Simulation summary

NiCo3 (Pm-3m, #221), under 1.5 GPa / HISS / DOS within ~0.2 eV of EF: 0.365 states/eV per atom / spin polarization near EF: -50.14 % / highest spin moment of any atom: 2.224 μB
B3N2P (I-4m2, #119) / DD-RSH-CAM / computed E_gap: 2.4 eV
V2MoTe6 (C2/m), -1.5% uniaxial strain along [010] / r2SCAN+D3(BJ) / lowest Γ-point phonon frequency excluding acoustic modes (imaginary reported as negative): 56.69 cm^-1
Nb3Se2Te4 (P3m1, #156), under 2 GPa / r2SCAN+rVV10 (remark: without LO-TO splitting) / highest phonon wavenumber at q = 0 (without LO–TO splitting): 286 cm^-1
SnSb2O6 (C2/c) / DFT (r2SCAN) / mean Sb-site bond distance (CN = 6): 2.007 Å
HgAl2 (Fm-3m) / DFT (r2SCAN) / theoretical density: 6.968 g/cm³ / average nearest-neighbor distance: 2.701 Å / unit-cell parameter a: 6.237 Å / mean Hg-site bond distance (CN = 8): 2.701 Å
ordered Pd3Te0.5Se1.5 (R3, #146) / TM / DOS within ~0.4 eV of EF: 0.381 states/eV per atom / mixing enthalpy with respect to R32 Pd3Te2 and R32 Pd3Se2: 0.619 meV/atom
Pb3Pt3ScLu2Li3 (Imm2, #44) / PET-OMAD-S (machine-learned potential) / V/N: 18 A^3/atom
ZnCuTi4 (P4/mmm, #123) / DFT (r2SCAN) / DOS within ~0.2 eV of EF: 0.744 states/eV per atom
RhPdZnAl (P4mm), at 6 GPa / hybrid DFT (HSE06) / DOS within ~0.2 eV of EF: 0.204 states/eV per atom / average vF: 8.296 10⁵ m/s
Bi3Ga2In (I-4m2, #119) / DFT (r2SCAN) / V/N: 34 A^3/atom
ordered LaZnGe0.5Sn0.5 (P-6m2, #187) / DFT (r2SCAN) / incompressibility: 71 GPa
AlTa (Cmmm, #65) / hybrid DFT (HSE06) (remark: doubtful: it includes the strain energy of another functional's geometry) / ΔHf: -0.3 eV per atom [experiment: AlTa (phase not stated): formation enthalpy = -19.2 kcal/mol (298 K)]
ordered PtSe0.5S0.5 (Fmmm, #69), -2.25% uniaxial deformation along [100], cell otherwise fixed / hybrid DFT (HSE06) (remark: doubtful: two programs disagree under PBEsol) / computed E_gap: 1.4 eV
ordered Mg0.5Cd0.25Zn0.25O (R3m, #160), under uniaxial strain of +1% in the [0001] direction / DFT (r2SCAN) / V/N: 10 A^3/atom
AlCuPdIr (F-43m, #216) / DFT (PBEsol) / lowest Γ-point phonon frequency excluding acoustic modes (imaginary reported as negative): 155.6 cm^-1 / EPC constant λ: 0.134 / electron mean free path λ (300 K): 23.62 nm
Tl2SrP2 (C2/m, #12) / hybrid DFT (HSE06) / V/N: 28 A^3/atom
LiNaSe (P4/nmm, #129) / DFT (PBEsol) / ΔHf: -1.2 eV per atom
AuAg3Se2 (R32, #155) / DFT (PBEsol) (remark: without LO-TO splitting) / highest phonon wavenumber at q = 0 (without LO–TO splitting): 236 cm^-1
Ba2ZrPdO6 (Fm-3m) / MACE-MPA-0+D3(BJ) (machine-learned potential) / incompressibility: 141 GPa
SnGa2MgN4 (I-42m, #121) / PET-OMat-S (machine-learned potential) / C44: 111.8 GPa / Poisson's ratio νH in the Hill approximation: 0.259 / longitudinal sound velocity vl (polycrystalline): 6.755 km/s / polycrystalline transverse sound velocity: 3.850 km/s / Debye temperature derived from elastic moduli: 542.0 K
CdPbSSe (P63mc, #186), under 1 GPa / hybrid DFT (HSE06) / computed smallest direct gap: 2.100 eV
V (Pm-3n) / DFT (PBEsol) (remark: without LO-TO splitting) / highest phonon wavenumber at q = 0 (without LO–TO splitting): 326 cm^-1
ZrMgN2 (R-3m, #166), ε_biax = -1% in the (0001) plane / DFT (r2SCAN) / unit-cell parameter a: 3.180 Å / unit-cell edge length c: 15.42 Å / theoretical density: 5.293 g/cm³ / average nearest-neighbor distance: 2.227 Å / minimum distance from Mg to its nearest neighbors: 2.271 Å / maximum first-shell bond length around magnesium: 2.271 Å
SbInSe2Te (Cm) / r2SCAN+D3(BJ) (remark: doubtful: the gap is so narrow that the bands may be crossed or inverted) / computed E_gap: 0.1 eV
SrCa2S3 (P-3m1) / DFT (r2SCAN) / ΔHf: -2.5 eV per atom
Ti2V2GeSi (P4mm) / HISS / computed E_gap: 0.0 eV
PtNO2F6 (Cmmm) / HSE06+D3(BJ) (remark: doubtful: it relaxed to a cell whose proportions differ from the given one's by over 8%) / ΔHf: -0.9 eV per atom
Al3Ga2CuMg3 (P-62m, #189) / vdW-DF3-opt1 / V/N: 17 A^3/atom
Sr2BaO3 (Immm, #71) / DFT (PBEsol) (remark: doubtful) / electron effective mass m*: 0.50 m_0
CrNb4 (R-3m, #166) / DFT (PBEsol) / DOS within ~0.2 eV of EF: 1.164 states/eV per atom / G_Hill: 26.32 GPa / Hill-averaged Young's modulus: 75.52 GPa / C11: 226.7 GPa / C12: 179.1 GPa / C13: 179.2 GPa
PbGe5 (P-4m2, #115) / DFT (PBEsol) (remark: metallic, and in good metals electrons carry most of the heat; the lattice part leaves out scattering by electrons, so may be too high) / lowest Γ-point phonon frequency excluding acoustic modes (imaginary reported as negative): 24.38 cm^-1 / average κL at 300 K: 7.217 W/mK / lattice contribution to the thermal conductivity normal to the c axis at 300 K: 9.064 W/mK / κL along the c axis at 300 K: 3.524 W/mK / mean phonon thermal conductivity κph at 300 K, excluding phonon-isotope scattering: 7.525 W/mK